rocksalt MgO, oxygen divacancy (V_{O}–V_{O}), charge +1, spin 1/2, about D2h symmetry, nucleus: Mg with 5 O at 2.05 to 2.10 Å, 3.09 Å from the atom with the most spin, mean of 4 alike
functional: PBEsol on HSE06 geometries
remark: the isotropic part lacks core polarization
isotropic hyperfine constant a(²⁵Mg): -8.02 MHz
dipolar hyperfine constant b(²⁵Mg) with A∥ = a + 2b: -0.88 MHz